Computed values

KTi4S8 in I4/m; r2SCAN+rVV10; maximum Drude plasma frequency: 2.74 eV; ratio of the highest to the intermediate plasma energy ħω_p: 3.1
BaSrPt2 in P-6m2; r2SCAN+rVV10; maximum Drude plasma frequency: 1.93 eV; ratio of the highest to the intermediate plasma energy ħω_p: 1.3
LaIr$_2$B$_2$ in Fddd, orthorhombic; r2SCAN+rVV10; maximum Drude plasma frequency: 4.50 eV; ratio of the highest to the intermediate plasma energy ħω_p: 1.3
Hf$_3$Ni$_2$Ge$_3$ in Cmcm, orthorhombic; r2SCAN+rVV10; maximum Drude plasma frequency: 3.45 eV; ratio of the highest to the intermediate plasma energy ħω_p: 1.1
Ta$_3$Te$_4$ in P6$_3$/m, hexagonal; r2SCAN+rVV10; maximum Drude plasma frequency: 3.20 eV; ratio of the highest to the intermediate plasma energy ħω_p: 5.1
Sc3ZrC3 in Amm2; r2SCAN+rVV10; maximum Drude plasma frequency: 2.49 eV; ratio of the highest to the intermediate plasma energy ħω_p: 1.0
YRh$_3$Si$_2$ in Imma, orthorhombic; r2SCAN+rVV10; maximum Drude plasma frequency: 3.82 eV; ratio of the highest to the intermediate plasma energy ħω_p: 2.0
NbW$_2$Te$_3$ in P2$_1$/m, monoclinic; r2SCAN+rVV10; maximum Drude plasma frequency: 2.49 eV; ratio of the highest to the intermediate plasma energy ħω_p: 2.0
La3Tl5 in Cmcm; r2SCAN+rVV10; maximum Drude plasma frequency: 2.39 eV; ratio of the highest to the intermediate plasma energy ħω_p: 1.0
LiLaGe2 in Pnma; r2SCAN+rVV10; maximum Drude plasma frequency: 2.67 eV; ratio of the highest to the intermediate plasma energy ħω_p: 1.6
Ca$_2$Pd$_2$In in C2/c, monoclinic; r2SCAN+rVV10; maximum Drude plasma frequency: 3.54 eV; ratio of the highest to the intermediate plasma energy ħω_p: 1.4
WTe$_2$I in Pmmn, orthorhombic; r2SCAN+rVV10; maximum Drude plasma frequency: 5.59 eV; ratio of the highest to the intermediate plasma energy ħω_p: 1.7
Pr$_2$Ru$_3$Rh$_3$B$_4$ in P6/mmm, hexagonal; r2SCAN+rVV10; maximum Drude plasma frequency: 5.29 eV; ratio of the highest to the intermediate plasma energy ħω_p: 2.2
Li2Rh3B2 in Pbam; r2SCAN+rVV10; maximum Drude plasma frequency: 4.31 eV; ratio of the highest to the intermediate plasma energy ħω_p: 1.2
HoMo6Se8 in R-3; r2SCAN+rVV10; maximum Drude plasma frequency: 1.88 eV; ratio of the highest to the intermediate plasma energy ħω_p: 2.1
WReTe$_2$ in P-6, hexagonal; r2SCAN+rVV10; maximum Drude plasma frequency: 1.77 eV; ratio of the highest to the intermediate plasma energy ħω_p: 4.6
B4 Ir2 Nd1 Ru2 in P42, tetragonal; r2SCAN+rVV10; maximum Drude plasma frequency: 3.41 eV; ratio of the highest to the intermediate plasma energy ħω_p: 2.6
Nd$_3$HfAs$_5$ in P6$_3$/mcm, hexagonal; r2SCAN+rVV10; maximum Drude plasma frequency: 5.31 eV; ratio of the highest to the intermediate plasma energy ħω_p: 3.1
Ba$_2$W$_3$As$_3$ in P-6m2, hexagonal; r2SCAN+rVV10; maximum Drude plasma frequency: 2.86 eV; ratio of the highest to the intermediate plasma energy ħω_p: 2.7
Lu4ReTe2 in P4/mmm; r2SCAN+rVV10; maximum Drude plasma frequency: 2.95 eV; ratio of the highest to the intermediate plasma energy ħω_p: 1.0